Crystal	Space group	System	Method	Remark	Result
AlCu	C2/m	Cu excess of 0.2 at.%, monoclinic cell setting with β = 125°	PBEsol + transition-state theory with r2SCAN vibrations	the same calculation in r2SCAN missed its lab check on diffusion in compounds; leaves out a mechanism that could be faster; a lower path may exist	Arrhenius activation energy at 300 °C of the net-transport (not tracer) diffusivity of Cu (along c) 1.89 eV; log10 of the net-transport (not tracer) diffusivity of Cu in cm²/s at 100 °C (along c) -26.0; log10 of the net-transport (not tracer) diffusivity of Cu in cm²/s at 300 °C (along c) -17.0; log10 of the net-transport (not tracer) diffusivity of Cu in cm²/s at 400 °C (along c) -14.5
AlCu₃	Pmmn	ideal stoichiometry, b axis longer than a axis	r2SCAN + transition-state theory with r2SCAN vibrations	this method missed its lab check on diffusion in compounds; leaves out a mechanism that could be faster; a lower path may exist	Arrhenius activation energy at 300 °C of the net-transport (not tracer) diffusivity of Cu (along a) 1.92 eV; log10 of the net-transport (not tracer) diffusivity of Cu in cm²/s at 100 °C (along a) -27.5; log10 of the net-transport (not tracer) diffusivity of Cu in cm²/s at 300 °C (along a) -18.4; log10 of the net-transport (not tracer) diffusivity of Cu in cm²/s at 400 °C (along a) -15.9; prefactor of the net-transport (not tracer) diffusivity of Cu (along a) 0.03 cm²/s; activation volume of the net-transport (not tracer) diffusivity of Cu (along a) 0.85 atomic volumes